DFT results

- ordered Zn0.5Hg0.5S0.25Te0.75 (No. 160): r2SCAN meta-GGA enthalpy of formation -0.4 eV per atom
- AuInSb2 (No. 65): r2SCAN meta-GGA enthalpy of formation -0.1 eV per atom
- CsSbO2 (No. 15): r2SCAN+rVV10 (remark: doubtful: it includes the strain energy of another functional's geometry) enthalpy of formation -1.7 eV per atom
- HfTiSb (No. 139): rev-vdW-DF2 enthalpy of formation -0.4 eV per atom
- PtSnTe4 (No. 74): DFT (PBEsol) enthalpy of formation -0.2 eV per atom
- Hf3Sr2BaO9 (No. 123): HSE06 hybrid DFT enthalpy of formation -3.4 eV per atom
- AlInSbBi (Pmm2): r2SCAN+D3(BJ) (remark: doubtful: it includes the strain energy of another functional's geometry) enthalpy of formation -0.1 eV per atom
- AuAgS2 (No. 12): DFT-LDA enthalpy of formation -0.1 eV per atom
- ordered Ba0.5Ca0.5As (No. 187): optB88-vdW enthalpy of formation -1.1 eV per atom
- V2Fe (P-3m1): MACE-MPA-0 (machine-learned potential) enthalpy of formation -0.1 eV per atom
- RbScC2O6 (R-3): SevenNet-0 (machine-learned potential) enthalpy of formation -2.2 eV per atom
- ordered Cd0.75Hg0.25Pt (No. 139): HSE06 hybrid DFT enthalpy of formation -0.4 eV per atom
- V2ZrTaN4 (No. 25): r2SCAN meta-GGA enthalpy of formation -1.3 eV per atom
- TiTa2N3 (No. 8): DFT (PBEsol) enthalpy of formation -1.4 eV per atom
- GaAlBSb3 (Imm2): DFT-LDA enthalpy of formation 0.1 eV per atom
- Hf6NiPt (Pm-3): r2SCAN meta-GGA enthalpy of formation -0.3 eV per atom